{"compound": "tetragonal Co2NiPt", "space_group": "P4/mmm", "method": "PBEsol", "remark": "without LO-TO splitting", "highest-frequency Γ mode without LO–TO splitting [cm-1]": 249}
{"compound": "IrCoCu2Al4", "space_group": "Cmm2", "method": "PBE", "remark": "without LO-TO splitting", "highest-frequency Γ mode without LO–TO splitting [cm-1]": 499}
{"compound": "cubic InN4Ti3", "space_group": "Pm-3m", "method": "LDA", "remark": "without LO-TO splitting", "highest-frequency Γ mode without LO–TO splitting [cm-1]": 646}
{"compound": "1T-TiSe2", "space_group": "P-3m1", "system": "at 4 GPa", "method": "GFN1-xTB (tight binding)", "remark": "doubtful: it relaxed to a cell whose proportions differ from the given one's by over 8%; without LO-TO splitting", "highest-frequency Γ mode without LO–TO splitting [cm-1]": 272}